Simulation summary

initially bare 4H-SiC(11-20) after adsorption of 22.4 O per nm², 1.07 nm² cell; r²SCAN+rVV10 (remark: a lower structure may exist; a rebuilt layer, which a real surface needn't reach; this method missed its lab check on level shifts); HOMO level of the slab's upper half relative to vacuum: -7.28 eV; conduction band minimum of the slab's upper half relative to vacuum: -4.45 eV